DFT results

GLLB-SC gives Mg₆S₅Se (C2/m) (remark: doubtful) a conduction-band effective mass of 0.38 m_e.
mBJ predicts that Bi₂Si₂O₇ (Fd3̄m) has a calculated minimum vertical band gap of 4.514 eV.
r²SCAN gives Y3Tl (Pm-3m) a C44 of 26.66 GPa, a Poisson's ratio (Hill) of 0.294, a polycrystalline longitudinal sound velocity of 3.432 km s⁻¹, an aggregate shear-wave velocity VS of 1.855 km s⁻¹ and a Debye characteristic temperature from elastic data of 201.4 K.
PET-MAD-S 1.6 (machine-learned potential) gives Na₂ScAsSe₂S₂ (P2/m) (remark: without LO-TO splitting) a top zone-centre optical mode of 297 1/cm.
HSE predicts that Ag4SnSiS2Te4 (Cm) (+2.4% uniaxial strain along [010]) has a cell length a of 7.392 Å, a lattice constant b of 13.70 Å, a unit-cell edge length c of 6.851 Å, a calculated density of 5.522 g/cm3, an average nearest-neighbor distance of 2.499 Å and a minimum first-shell distance around Si of 2.185 Å.
PBEsol+D3(BJ) predicts that RbNa2Cu3P2 (R-3m) has a calculated minimum vertical band gap of 0.265 eV.
LDA predicts that Heusler MnPd₂In (+2% biaxial strain parallel to (001)) has an orbital moment of the most magnetic element of 0.020 Bohr magnetons, a strain energy of 0.447 meV per atom and an avg. in-plane stress (+ = tension) of 0.609 GPa.
GGA-PBEsol predicts that Ag7Cd (Fmmm) has a Debye characteristic temperature from elastic data of 230.6 K.
HSE predicts that CsBrCl₂ (P6₃/mmc) has a conduction-band effective mass of 1.30 m_e.
HSE gives Ba₂Sc₂O₅ (P4/mmm) (pressurized to 9 GPa) a relative change in volume ΔV/V0 of -6.647 %.
HSE predicts that OsGa2 (Fddd) has a calculated minimum vertical band gap of 1.591 eV.
GGA-PBEsol gives GeO2 (Pbca) a formation enthalpy of -1.73 eV per atom. Experiment gives GeO2 (phase not stated) a formation enthalpy of -535 kJ/mol.